Computed values

Task: estimate the scalar-relativistic r2SCAN result for an isolated pair of neutral Li and Ne atoms (lowest electronic state found, relative to the separate atoms) (remark: not checked against measurements).
Answer: pair interaction energy at an interatomic distance of 0.05 Å 6307.6 eV, pair interaction energy at an interatomic distance of 0.07 Å 4059.3 eV, pair interaction energy at an interatomic distance of 0.1 Å 2457.3 eV, pair interaction energy at an interatomic distance of 0.125 Å 1745.7 eV, pair interaction energy at an interatomic distance of 0.15 Å 1290.5 eV and pair interaction energy at an interatomic distance of 0.2 Å 761.2 eV

Task: estimate the scalar-relativistic r2SCAN result for a free pair of neutral carbon and phosphorus atoms (ΔE = E_pair − ΣE_atom, lowest electronic state identified) (remark: not checked against measurements).
Answer: pair interaction energy at an interatomic distance of 0.3 Å 970.4 eV, pair interaction energy at an interatomic distance of 0.35 Å 673.1 eV, pair interaction energy at an interatomic distance of 0.4 Å 477.4 eV, pair interaction energy at an interatomic distance of 0.45 Å 346.5 eV, pair interaction energy at an interatomic distance of 0.5 Å 257.4 eV and pair interaction energy at an interatomic distance of 0.6 Å 151.9 eV

Task: estimate the scalar-relativistic MP2 result for a free pair of neutral rubidium and iodine atoms (ΔE = E_pair − ΣE_atom, lowest electronic state identified) (remark: not checked against measurements).
Answer: pair interaction energy at an interatomic distance of 0.4 Å 5397.7 eV, pair interaction energy at an interatomic distance of 0.45 Å 3839.9 eV, pair interaction energy at an interatomic distance of 0.5 Å 2832.4 eV, pair interaction energy at an interatomic distance of 0.6 Å 1652.3 eV, pair interaction energy at an interatomic distance of 0.7 Å 995.8 eV and pair interaction energy at an interatomic distance of 0.8 Å 606.7 eV

Q: What does scalar-relativistic PBE0 give for a free pair of neutral zinc and lutetium atoms (ΔE = E_pair − ΣE_atom, lowest electronic state identified) (remark: not checked against measurements)?
A: The pair interaction energy at an interatomic distance of 0.8 Å is 419.1 eV, the pair interaction energy at an interatomic distance of 0.9 Å is 249.8 eV, the pair interaction energy at an interatomic distance of 1 Å is 154.8 eV, the pair interaction energy at an interatomic distance of 1.1 Å is 98.16 eV, the pair interaction energy at an interatomic distance of 1.2 Å is 63.03 eV and the pair interaction energy at an interatomic distance of 1.3 Å is 41.12 eV.